CsZr₆O₆N₃ (space group P3̄1m) by DFT (r2SCAN) => bulk modulus 73 GPa
Mo₂Pd (space group P2₁/m) by DFT (PBEsol) => bulk modulus 259 GPa
PbBAsO₅ (space group P3₁) by DFT (r2SCAN) => bulk modulus 91 GPa
CsNb₂Ge₂As₂ (space group I4/mmm) by r2SCAN+rVV10 => bulk modulus 79 GPa
ThSiO (space group Cmcm) by DFT (r2SCAN) => bulk modulus 132 GPa
Ni₁₀Co₅OsTe₃₂ (space group C2/m) by DFT (r2SCAN) => bulk modulus 40 GPa
CaY₂ZrS₆ (space group C2/m) by r2SCAN+rVV10 => bulk modulus 46 GPa
RuPt₈ (space group P3̄1m) by DFT (r2SCAN) => bulk modulus 256 GPa
WO₃ (space group Amm2) by DFT (r2SCAN) => bulk modulus 165 GPa [lab value: WO3 (P21/c): bulk modulus 27 GPa]
LuB₂C₂ (space group Pbam) by DFT (PBEsol) => bulk modulus 196 GPa
ZnRe₂N₄ (space group Pbcm) by DFT (r2SCAN) => bulk modulus 218 GPa
CuCrO₄ (space group Imma) by r2SCAN+U+rVV10 => bulk modulus 71 GPa